Simulation summary

Compound	Case	Functional	Remark	Result
hydroxylated (0001) surface of α-Al₂O₃ at a bridging OH coverage of 15.3 nm⁻²	band of the O-H stretch of hydrogen-bonded OH bonded to two Al (the higher in wavenumber of 2 such; one mode per cell) at the reacting site after the step O-H* + SiMe3(NMe2) → O-SiMe3* + HNMe2, cell covering 1.4 square nanometres	rev-vdW-DF2	such values missed their lab check in r2SCAN+rVV10; the product may have lower forms	harmonic vibrational frequency 3611 cm⁻¹
(0001)-oriented β-Si₃N₄ with 6.0 NH₂ and 6.0 NH surface species per nm²	band of the antisymmetric deformation of CH3 bonded to N (mixed with the umbrella of CH3 bonded to N; 8 modes per cell) at the reacting site after the step N-H* + SiMe2(NMe2)2 → N-SiMe(NMe2)2* + CH4, cell covering 1.5 square nanometres	DFT (PBEsol)	such values missed their lab check in r2SCAN+rVV10; the product may have lower forms	harmonic freq. (intensity-weighted avg.) 1420 cm⁻¹